NiFe2P2O8 (space group No. 14) by r2SCAN+U => gap slope with pressure -8.0 meV/GPa, theoretical gap slope with log volume 0.77 eV, theoretical least direct gap slope with log volume 0.68 eV, log moment slope with log volume 0.05, hydrostatic bulk modulus 96.9 GPa
Ta2Mg2O7 (space group No. 2) by r²SCAN => gap slope with pressure 31.7 meV/GPa, theoretical gap slope with log volume -3.73 eV, theoretical least direct gap slope with log volume -3.51 eV, hydrostatic bulk modulus 118 GPa
FeKCl3 (space group No. 62) by r2SCAN+U => gap slope with pressure -40.0 meV/GPa, theoretical gap slope with log volume 1.01 eV, theoretical least direct gap slope with log volume 0.70 eV, log moment slope with log volume 0.00, hydrostatic bulk modulus 25.2 GPa
C4H10Cu2I2N2 (space group No. 15) by r2SCAN+rVV10 => gap slope with pressure -4.9 meV/GPa, theoretical gap slope with log volume 0.07 eV, theoretical least direct gap slope with log volume 0.07 eV, hydrostatic bulk modulus 13.9 GPa
AgSeO3 (space group No. 12) by r2SCAN+rVV10 => gap slope with pressure -46.9 meV/GPa, theoretical gap slope with log volume 1.21 eV, theoretical least direct gap slope with log volume 0.51 eV, log moment slope with log volume -0.04, hydrostatic bulk modulus 25.7 GPa
calcium ferrite-type MgAl2O4 (space group Pnma) by r²SCAN => gap slope with pressure 53.1 meV/GPa, theoretical gap slope with log volume -11.4 eV, theoretical least direct gap slope with log volume -11.4 eV, hydrostatic bulk modulus 215 GPa [experimental value: bulk modulus = 213 GPa (calcium ferrite type, equation-of-state fit, K' fixed to 4)]
Sc2Te5O13 (space group P-1) by r2SCAN+rVV10 => gap slope with pressure -48.1 meV/GPa, theoretical gap slope with log volume 2.55 eV, theoretical least direct gap slope with log volume 2.45 eV, hydrostatic bulk modulus 53.0 GPa
CrNa2H2F8 (space group No. 12) by r2SCAN+U => gap slope with pressure -5.1 meV/GPa, theoretical gap slope with log volume 0.19 eV, theoretical least direct gap slope with log volume 0.19 eV, log moment slope with log volume 0.05, hydrostatic bulk modulus 36.2 GPa